- lead cadmium sulfide PbCdS2 (space group P3m1, No. 156), at 1 GPa: r2SCAN ΔV/V0 -2.255 %
- barium ruthenium nitride BaRuN3 (space group Cmcm, No. 63): PBEsol volume 15.7 Å³ per atom
- Zr-Ta-Co-Ni compound ZrTaCoNi3 (space group Cm, No. 8), Cm order with 33% unlike pairs: r2SCAN volume 13.1 Å³ per atom
- niobium molybdenum gallium germanide Nb3Mo3GaGe (space group R3, No. 146): PET-OMAD-S (machine-learned potential) elastic stiffness c44 98.29 GPa, Voigt-Reuss-Hill Poisson ratio ν_VRH 0.299, vL (polycrystal) 5.710 km s⁻¹, polycrystalline transverse sound velocity 3.060 km s⁻¹, Debye characteristic temperature from elastic data 406.1 K
- α-Ta2C (space group P-3m1): TASK reflectance (589 nm) 50.36 %, RI at 589 nm 3.520, optical extinction coefficient at a wavelength of 589 nm 2.817, RI at 193 nm 2.198, optical extinction coefficient at a wavelength of 193 nm 2.092
- Zr-Pd-Ag compound ZrPdAg (space group I4mm, No. 107): HSE06 calculated band gap 0.00 eV
- indium gallium aluminum nitride InGa4AlN6 (space group P3, No. 143): PET-OMAD-S (machine-learned potential) incompressibility 173 GPa
- yttrium scandium gallium nitride Y3Sc2Ga2N7 (space group I4/mmm, No. 139): PBEsol volume 12.3 Å³ per atom
- Ti-Mo-Cu compound Ti4MoCu3 (space group P4/mmm, No. 123): EAM (force field) volume 15.2 Å³ per atom
- calcium zinc oxide CaZn2O3 (space group P3m1, No. 156), at 6 GPa: PBEsol ΔV/V0 -4.695 %
- C6H10O3 (space group P3_2, No. 145): rVV10 (remark: without LO-TO splitting) highest phonon wavenumber at q = 0 (without LO–TO splitting) 3309 cm-1
- ruthenium silicide RuSi (space group P4/nmm, No. 129): RPA@r2SCAN ΔEf -0.42 eV/atom [experiment: RuSi (phase not stated): formation enthalpy = -84.098 kJ/mol]